Mg2TaMoO6 (R3), Mg_Ta^{0} defect, cell size N_atoms = 40; PBEsol (remark: not the ground state); average outward breathing displacement of the defect's nearest neighbours 0.112 Å; largest atomic shift in the host crystal 0.159 Å